Task: estimate the DFT-r2SCAN result for an In atom (bonded to 6 O; 3.31 Å from the defect) at interstitial H (charge -1; as a hydroxyl; nearest metals Ga at 2.3 Å, Ga at 2.5 Å, In at 2.5 Å, Ga at 2.9 Å and In at 3.0 Å) in a-InGaO (In:Ga = 1:2) (remark: such values missed their lab check, which had only other elements; a learned potential made the glass; metals trap two of the electrons, and in HSE06 such forms are almost never as stable as charge +1; includes a lasting rearrangement of the glass).
Answer: quadrupole coupling constant C_Q of ¹¹⁵In -168 MHz and EFG asymmetry parameter η 0.22

Task: estimate the DFT-r2SCAN result for an In atom (bonded to 6 O; 3.04 Å from the defect) at an O vacancy holding one H (charge +1; as H on metal; the missing O was bonded to 4 In; nearest metals In at 2.3 Å, In at 2.4 Å, In at 2.5 Å, In at 2.5 Å and In at 3.0 Å) in glassy In₂O₃ (remark: such values missed their lab check, which had only other elements; a learned potential made the glass; the sign means little, as η is near 1).
Answer: quadrupole coupling constant C_Q of ¹¹⁵In 174 MHz and EFG asymmetry parameter η 0.98

Task: estimate the HSE06 on r²SCAN geometries result for an In atom (bonded to 6 O; 2.93 Å from the defect) at interstitial H (charge -1; as H on metal; nearest metals In at 1.7 Å, In at 2.7 Å, In at 2.9 Å, In at 3.3 Å and In at 3.4 Å) in amorphous In-Ga oxide (In:Ga = 2:1) (remark: such values missed their lab check, which had only other elements; a learned potential made the glass; usually not the lowest form at this charge; includes a lasting rearrangement of the glass).
Answer: quadrupole coupling constant C_Q of ¹¹⁵In 133 MHz

Task: estimate the LAK on r²SCAN geometries result for an In atom (bonded to 6 O; 3.54 Å from the defect) at interstitial H (charge -1; as H on metal; nearest metals Zn at 1.7 Å, Zn at 1.8 Å, Zn at 2.8 Å, Zn at 3.1 Å and In at 3.5 Å) in a-InZnO (In:Zn = 1:1) (remark: such values missed their lab check, which had only other elements; a learned potential made the glass; usually not the lowest form at this charge).
Answer: quadrupole coupling constant C_Q of ¹¹⁵In -126 MHz

Q: What does LAK on r²SCAN geometries give for an In atom (bonded to 5 O; 2.60 Å from the defect) at interstitial H (charge -1; as H on metal; nearest metals Zn at 1.7 Å, In at 1.8 Å, In at 2.6 Å, In at 3.3 Å and Ga at 3.7 Å) in amorphous mixed oxide of indium, gallium and zinc in the atomic proportions 3:2:1 (remark: such values missed their lab check, which had only other elements; a learned potential made the glass; usually not the lowest form at this charge)?
A: The quadrupole coupling constant C_Q of ¹¹⁵In is 278 MHz.

Task: estimate the LAK on r²SCAN geometries result for an In atom (bonded to 5 O; 3.08 Å from the defect) at interstitial H (charge -1; as a hydroxyl; nearest metals Zn at 2.6 Å, In at 2.6 Å, Ga at 2.6 Å, Zn at 2.6 Å and Ga at 2.7 Å) in amorphous mixed oxide of indium, gallium and zinc in the atomic proportions 5:1:3 (remark: such values missed their lab check, which had only other elements; a learned potential made the glass; it may ionize in a larger cell; metals trap two of the electrons, and in HSE06 such forms are almost never as stable as charge +1; includes a lasting rearrangement of the glass).
Answer: quadrupole coupling constant C_Q of ¹¹⁵In -165 MHz

Q: What does HSE06 on r²SCAN geometries give for an In atom (bonded to 6 O; 3.38 Å from the defect) at an O vacancy holding two H (charge 0; as two H on metals; the missing O was bonded to 3 In and 1 Ga; nearest metals In at 1.9 Å, In at 2.1 Å, Ga at 2.4 Å, In at 2.5 Å and In at 3.9 Å) in a-InGaO (In:Ga = 1:1) (remark: such values missed their lab check, which had only other elements; a learned potential made the glass)?
A: The quadrupole coupling constant C_Q of ¹¹⁵In is 113 MHz.

Task: estimate the LAK on r²SCAN geometries result for an In atom (bonded to 4 O and 1 H; to 4 O without the defect; 1.94 Å from the defect) at an O vacancy holding one H (charge +1; as H on metal; the missing O was bonded to 2 In and 1 Ga; nearest metals In at 2.0 Å, Ga at 2.0 Å, In at 2.1 Å, Ga at 3.2 Å and Zn at 3.6 Å) in amorphous mixed oxide of indium, gallium and zinc in the atomic proportions 2:1:2 (remark: such values missed their lab check, which had only other elements; a learned potential made the glass; includes a lasting rearrangement of the glass).
Answer: quadrupole coupling constant C_Q of ¹¹⁵In 268 MHz

Q: What does r²SCAN with semicore states give for an In atom (bonded to 6 O at 2.13 to 2.27 Å) in a-InZnO (In:Zn = 2:1) (quenched, defect-free, sample ID 6) (remark: such values missed their lab check, which had only other elements; a learned potential made the glass)?
A: The quadrupole coupling constant C_Q of ¹¹⁵In is 144 MHz.

Task: estimate the HSE06 on r²SCAN geometries result for an In atom (bonded to 5 O; 2.34 Å from the defect) at an O vacancy (charge 0; the missing O was bonded to 3 In; nearest metals In at 2.3 Å, In at 2.3 Å, In at 2.4 Å, In at 2.8 Å and In at 3.2 Å) in a-InZnO (In:Zn = 5:1) (remark: such values missed their lab check, which had only other elements; a learned potential made the glass).
Answer: quadrupole coupling constant C_Q of ¹¹⁵In 195 MHz

Task: estimate the DFT-r2SCAN result for an In atom (bonded to 6 O; 2.90 Å from the defect) at interstitial H (charge +1; as a hydroxyl; nearest metals In at 2.7 Å, In at 2.7 Å, In at 2.9 Å, Zn at 3.1 Å and In at 3.1 Å) in amorphous mixed oxide of indium, gallium and zinc in the atomic proportions 10:1:1 (remark: such values missed their lab check, which had only other elements; a learned potential made the glass; the sign means little, as η is near 1).
Answer: quadrupole coupling constant C_Q of ¹¹⁵In 180 MHz and EFG asymmetry parameter η 0.98

Q: What does LAK on r²SCAN geometries give for an In atom (bonded to 6 O; 2.77 Å from the defect) at interstitial H (charge -1; as a hydroxyl; nearest metals Ga at 2.3 Å, In at 2.6 Å, In at 2.8 Å, Ga at 3.0 Å and In at 3.3 Å) in a-InGaO (In:Ga = 3:1) (remark: such values missed their lab check, which had only other elements; a learned potential made the glass; the structure isn't a minimum in HSE06; it may ionize in a larger cell; metals trap two of the electrons, and in HSE06 such forms are almost never as stable as charge +1; includes a lasting rearrangement of the glass)?
A: The quadrupole coupling constant C_Q of ¹¹⁵In is -185 MHz.

Task: estimate the LAK on r²SCAN geometries result for an In atom (bonded to 6 O; 2.77 Å from the defect) at an O vacancy (charge 0; the missing O was bonded to 2 In and 2 Ga; nearest metals Ga at 1.0 Å, Ga at 2.2 Å, In at 2.2 Å, In at 2.8 Å and Ga at 3.2 Å) in amorphous In-Ga oxide (In:Ga = 1:5) (remark: such values missed their lab check, which had only other elements; a learned potential made the glass).
Answer: quadrupole coupling constant C_Q of ¹¹⁵In -195 MHz

Q: What does HSE06 on r²SCAN geometries give for an In atom (with a share of the trapped electrons; neighbours O at 2.09, 2.09, 2.20 and 2.47 Å; nearest metal Zn at 2.66 Å; 1.92 Å from the defect) at an O vacancy holding one H (charge -1; as H on metal; the missing O was bonded to 2 In and 2 Zn; nearest metals Zn at 1.8 Å, In at 1.9 Å, In at 1.9 Å, Zn at 2.5 Å and Zn at 3.1 Å) in amorphous mixed oxide of indium, gallium and zinc in the atomic proportions 5:1:6 (remark: such values missed their lab check, which had only other elements; a learned potential made the glass; the structure isn't a minimum in HSE06; metals trap two of the electrons, and in HSE06 such forms are almost never as stable as charge +1; the sign means little, as η is near 1)?
A: The quadrupole coupling constant C_Q of ¹¹⁵In is 245 MHz and the EFG asymmetry parameter η is 0.90.

Q: What does LAK on r²SCAN geometries give for an In atom (bonded to 6 O at 2.14 to 2.28 Å) in amorphous mixed oxide of indium, gallium and zinc in the atomic proportions 2:1:3 (quenched, defect-free, sample ID 6) (remark: such values missed their lab check, which had only other elements; a learned potential made the glass)?
A: The quadrupole coupling constant C_Q of ¹¹⁵In is -106 MHz.

Task: estimate the LAK on r²SCAN geometries result for an In atom (with a share of the trapped electrons; neighbours O at 2.16, 2.21 and 2.33 Å; H at 1.91 Å; nearest metal Ga at 2.55 Å; 1.74 Å from the defect) at an O vacancy holding one H (charge -1; as H on metal; the missing O was bonded to 2 In, 1 Ga and 1 Zn; nearest metals In at 1.7 Å, Zn at 2.2 Å, Ga at 2.3 Å, In at 3.1 Å and Ga at 3.4 Å) in amorphous mixed oxide of indium, gallium and zinc in the atomic proportions 2:3:1 (remark: such values missed their lab check, which had only other elements; a learned potential made the glass; it may ionize in a larger cell; metals trap two of the electrons, and in HSE06 such forms are almost never as stable as charge +1).
Answer: quadrupole coupling constant C_Q of ¹¹⁵In 182 MHz and EFG asymmetry parameter η 0.48